Calculated properties

r2SCAN meta-GGA run on Fe5Al4Si (P4/mmm) (remark: doubtful: it relaxed to a cell whose proportions differ from the given one's by over 8%) finished: lowest Γ-point phonon frequency excluding acoustic modes (imaginary reported as negative) = 96.22 cm⁻¹
PET-OMat-S (machine-learned potential) run on cadmium zinc telluride CdZn2Te3 (Cmc2_1) finished: lowest Γ-point phonon frequency excluding acoustic modes (imaginary reported as negative) = 34.98 cm⁻¹
PET-OMat-S (machine-learned potential) run on nickel tin arsenide Ni8SnAs2 (P-1) finished: lowest Γ-point phonon frequency excluding acoustic modes (imaginary reported as negative) = 63.89 cm⁻¹
PET-MAD-S 1.6 (machine-learned potential) run on ZrPd2Au intermetallic (I4/mmm) finished: lowest Γ-point phonon frequency excluding acoustic modes (imaginary reported as negative) = 111.0 cm⁻¹
DFT (PBEsol) run on barium cobalt germanide BaCoGe (P4/nmm) finished: lowest Γ-point phonon frequency excluding acoustic modes (imaginary reported as negative) = 63.66 cm⁻¹
MACE-MPA-0 (machine-learned potential) run on Hf2TiO6 (P42/mnm) finished: lowest Γ-point phonon frequency excluding acoustic modes (imaginary reported as negative) = 56.91 cm⁻¹
PET-OMat-S (machine-learned potential) run on CaMgGa2Al intermetallic (I-4m2) finished: lowest Γ-point phonon frequency excluding acoustic modes (imaginary reported as negative) = 95.69 cm⁻¹
SevenNet-0 (machine-learned potential) run on KO6RuTe (P312) (remark: not the ground state) finished: lowest Γ-point phonon frequency excluding acoustic modes (imaginary reported as negative) = 89.13 cm⁻¹
PET-MAD-S 1.6 (machine-learned potential) run on Ba2PtAl intermetallic (R3m) finished: lowest Γ-point phonon frequency excluding acoustic modes (imaginary reported as negative) = 49.82 cm⁻¹
PET-OMat-S (machine-learned potential) run on Fe2PtPd intermetallic (P4/mmm) finished: lowest Γ-point phonon frequency excluding acoustic modes (imaginary reported as negative) = 71.84 cm⁻¹
DFT (PBEsol) run on ZrCu2Ga intermetallic (P6_3/mmc) finished: lowest Γ-point phonon frequency excluding acoustic modes (imaginary reported as negative) = 106.7 cm⁻¹
DFT (PBEsol) run on Pd2NiF8 (C2/m) (remark: not the ground state) finished: lowest Γ-point phonon frequency excluding acoustic modes (imaginary reported as negative) = 79.42 cm⁻¹